DFT results

Compound & Case & Functional & Remark & Result \\
\hline
CH$_{3}$CH$_{2}$I* → C$_{2}$H$_{5}$* + I* on Ir(111) already carrying 11.6 × 10¹⁴ F adatoms/cm² & surface cell area 1.03 nm² & RPBE//rev-vdW-DF2 & any barrier to entering the layer is left out & E$_{a}$,app (from the gas-phase reactant) -0.55 eV \\
reaction Ru(Me-amd)2(CO)2* → Ru(CH3NC(CH3)NCH2)(Me-amd)(CO)2* + H* on Ru(0001) precovered with 12.6 Si per nm² & 1.59 nm² cell, Me-amd: N,N'-dimethylacetamidinate & optB88-vdW//rev-vdW-DF2 & the same calculation in rev-vdW-DF2 missed its lab check on clean surfaces' barriers; the layer has a lower arrangement that the search missed; the surface itself rearranges; the search may have missed a lower arrangement of the layer & E$_{a}$,app (from the gas-phase reactant) -0.53 eV \\
the reaction Nb(CH3)3Cl2* → Nb(CH2)(CH3)2Cl2* + H* on Si-terminated NbSi2(10-12) precovered with 3.3 N(CH3)2 per nm² & 1.53 nm² cell & RPBE//rev-vdW-DF2 & the layer rearranges into a higher form than its reference, and a lower one may exist; the search may have missed a lower arrangement of the layer & E$_{a}$,app (from the gas-phase reactant) 2.51 eV; coverage-induced shift of the transition-state energy from its clean-surface value, both relative to the gas phase 1.58 eV \\
CH$_{3}$CH(CH$_{3}$)OH(ads) → CH$_{3}$CH(CH$_{3}$)O(ads) + H(ads) on Rh(111) at a CH$_{2}$CHCH$_{2}$ precoverage of 3.0 nm⁻² & surface cell area 1.01 nm² & r²SCAN+rVV10//rev-vdW-DF2 & the same calculation in rev-vdW-DF2 missed its lab check on clean surfaces' barriers; any barrier to entering the layer is left out; the slab's lower magnetic state isn't used & E$_{a}$,app (from the gas-phase reactant) -0.15 eV \\
reaction Ni(iPr-amd)2* → Ni(CH3CH(CH3)NC(CH3)NC(CH3)CH3)(iPr-amd)* + H* on Al/Ni-terminated NiAl(110) precovered with 0.6 iPr-amd per nm² & 1.64 nm² cell, iPr-amd: N,N'-diisopropylacetamidinate & RPBE//rev-vdW-DF2 & any barrier to entering the layer is left out & E$_{a}$,app (from the gas-phase reactant) 3.59 eV \\
H$_{2}$ dissociation (H$_{2}$* → 2 H*) on Mo(110) with 3.6 preadsorbed PF$_{3}$ per nm² & surface cell area 1.12 nm² & r²SCAN+rVV10//rev-vdW-DF2 & the same calculation in rev-vdW-DF2 missed its lab check on clean surfaces' barriers; any barrier to entering the layer is left out; the top lies below the separated reactants or products & E$_{a}$,app (from the gas-phase reactant) -0.51 eV \\
reaction Ru(dmbd)(CO)3* → Ru(dmbd)(CO)2* + CO* on Al-terminated RuAl(100) precovered with 6.2 CH3 per nm² & 1.61 nm² cell, dmbd: 2,3-dimethylbutadiene & RPBE//rev-vdW-DF2 & the barrier may be too high, as the path starts above the reactants' lowest state; a lower path may have been missed; DFT didn't follow the whole path & E$_{a}$,app (from the gas-phase reactant) 3.40 eV \\
the reaction MoO2Cl2* → MoOCl2* + O* on Si-terminated tetragonal MoSi2(112) precovered with 6.5 CH3 per nm² & 1.24 nm² cell & rev-vdW-DF2 & this method missed its lab check on clean surfaces' barriers; the layer has a lower arrangement that the search missed; the surface itself rearranges; the layer rearranges into a higher form than its reference, and a lower one may exist; may include a further rebuilding of the surface & E$_{a}$,app (from the gas-phase reactant) -1.94 eV; coverage-induced shift of the transition-state energy from its clean-surface value, both relative to the gas phase 0.63 eV \\
H transfer to the surface (AlH(CH$_{3}$)$_{2}$* → Al(CH$_{3}$)$_{2}$* + H*) on the Al-terminated Al$_{3}$Ti(110) slab with a preadsorbed I layer of 6.4 atoms nm⁻² & surface cell area 1.4 nm² & rev-vdW-DF2 & this method missed its lab check on clean surfaces' barriers; the layer has a lower arrangement that the search missed; the barrier may be far too high, as the path may not begin at the reactant's lowest pose; counts from the reactant's rearranged layer; the top may be too high, as its layer is in a higher form than the reactant's; any barrier to entering the layer is left out & E$_{a}$,app (from the gas-phase reactant) -0.62 eV \\
the reaction SiH3N(CH3)2* → N(CH3)2* + SiH3* on Si-terminated CoSi2(111) precovered with 4.0 (Cp) per nm² & 1.49 nm² cell & rev-vdW-DF2 & this method missed its lab check on clean surfaces' barriers; the layer has a lower arrangement that the search missed; the barrier may be too high, as the path starts above the reactants' lowest state; the barrier may be too low, as DFT didn't follow the whole path & E$_{a}$,app (from the gas-phase reactant) 1.98 eV \\
the reaction SiH2(CH3)2* → SiH2CH3* + CH3* on Ni(111) & - & RPBE//rev-vdW-DF2 & the path may rise further; it probably has a faster way to split; only an estimate, as no saddle converged; further bonds break past the saddle & E$_{a}$,app (from the gas-phase reactant) 0.37 eV \\
bond scission in Si$_{3}$H$_{8}$* to give SiH$_{3}$SiH$_{2}$* and SiH$_{3}$* on Si-terminated TaSi$_{2}$(10$\bar{1}$2) with a pre-existing Br adlayer of 7.9 atoms per nm² & surface cell area 1.53 nm² & RPBE//rev-vdW-DF2 & the layer has a lower arrangement that the search missed; the surface itself rearranges; the layer rearranges into a higher form than its reference, and a lower one may exist; may include a further rebuilding of the surface; only an estimate, as no saddle converged & E$_{a}$,app (from the gas-phase reactant) 3.97 eV \\
surface step SiHCl$_{3}$* → SiHCl$_{2}$* + Cl* on the Ni termination of δ-Ni$_{2}$Si(100) (cell axes b < a < c) covered beforehand with 5.7 CO per nm² & surface cell area 1.05 nm² & optB88-vdW//rev-vdW-DF2 & the same calculation in rev-vdW-DF2 missed its lab check on clean surfaces' barriers; the saddle has no imaginary mode on a rigid slab; the layer rearranges into a higher form than its reference, and a lower one may exist; the barrier may be too low, as DFT didn't follow the whole path & E$_{a}$,app (from the gas-phase reactant) -0.21 eV; coverage-induced shift of the transition-state energy from its clean-surface value, both relative to the gas phase 1.03 eV \\
the reaction SiH2I2* → SiHI2* + H* on Si-terminated Mo3Si(110) precovered with 7.4 Br per nm² & 1.35 nm² cell & r²SCAN+rVV10//rev-vdW-DF2 & the same calculation in rev-vdW-DF2 missed its lab check on clean surfaces' barriers; the layer rearranges into a higher form than its reference, and a lower one may exist; any barrier to entering the layer is left out; only an estimate, as no saddle converged & E$_{a}$,app (from the gas-phase reactant) 0.48 eV \\
SiH$_{3}$Cl* → SiH$_{3}$* + Cl* on NiSi$_{2}$(111), Si-terminated, 7.8 CO nm⁻² precoverage & surface cell area 1.15 nm² & optB88-vdW//rev-vdW-DF2 & the same calculation in rev-vdW-DF2 missed its lab check on clean surfaces' barriers; the layer has a lower arrangement that the search missed; the surface itself rearranges; counts from the reactant's rearranged layer; the top may be too high, as its layer is in a higher form than the reactant's; the layer is metastable & E$_{a}$,app (from the gas-phase reactant) 0.80 eV \\
I-loss step SiI$_{3}$N(C(CH$_{3}$)(NCH$_{3}$))(CH$_{3}$)* → SiI$_{2}$N(C(CH$_{3}$)(NCH$_{3}$))(CH$_{3}$)* + I* on the mixed Ni/Si-terminated NiSi(010) slab (axes b < a < c) & - & rev-vdW-DF2 & this method missed its lab check & E$_{a}$,app (from the gas-phase reactant) -1.74 eV \\
SiHCl$_{3}$* → SiHCl$_{2}$* + Cl* elementary reaction on Si-terminated ZrSi$_{2}$ ((021) facet, axes c < a < b) & - & RPBE//rev-vdW-DF2 & the saddle is mainly another motion than the bond's breaking & E$_{a}$,app (from the gas-phase reactant) 0.84 eV \\
I transfer to the surface (AlI$_{3}$* → AlI$_{2}$* + I*) on the Al-terminated Al$_{3}$Ta(110) slab with a preadsorbed Br layer of 7.2 atoms nm⁻² & surface cell area 1.4 nm² & RPBE//rev-vdW-DF2 & the layer has a lower arrangement that the search missed; the surface itself rearranges; counts from the reactant's rearranged layer; may include a further rebuilding of the surface; any barrier to entering the layer is left out & E$_{a}$,app (from the gas-phase reactant) 0.85 eV \\
splitting of surface-bound Si$_{2}$H$_{6}$ into adsorbed SiH$_{3}$SiH$_{2}$ and one hydrogen adatom on the silicon-terminated (112) face of tetragonal WSi$_{2}$ precovered with 16.9 fluorine atoms per square nanometer & surface cell area 1.24 nm² & r²SCAN+rVV10//rev-vdW-DF2 & the same calculation in rev-vdW-DF2 missed its lab check on clean surfaces' barriers; the layer has a lower arrangement that the search missed; the surface itself rearranges; counts from the reactant's rearranged layer; the top may be too high, as its layer is in a higher form than the reactant's; may include a further rebuilding of the surface & E$_{a}$,app (from the gas-phase reactant) 1.06 eV \\
elementary step SiH$_{3}$Cl* → SiH$_{3}$* + Cl* on the Co/Si-terminated CoSi(100) surface precovered by 0.6 iPr-dad nm⁻² & 1.56 nm² cell, iPr-dad: 1,4-diisopropyl-1,4-diazabutadiene & r²SCAN+rVV10//rev-vdW-DF2 & the same calculation in rev-vdW-DF2 missed its lab check on clean surfaces' barriers; the slab's lower magnetic state isn't used & E$_{a}$,app (from the gas-phase reactant) -1.62 eV \\
reaction Cu(dmap)2* → Cu(dmap)* + dmap* on Al-terminated θ-CuAl2(001) precovered with 2.7 C2H5 per nm² & 1.83 nm² cell, dmap: 1-dimethylamino-2-propoxide & optB88-vdW//rev-vdW-DF2 & the same calculation in rev-vdW-DF2 missed its lab check on clean surfaces' barriers; the saddle has no imaginary mode on a rigid slab; the surface itself rearranges & E$_{a}$,app (from the gas-phase reactant) -5.08 eV \\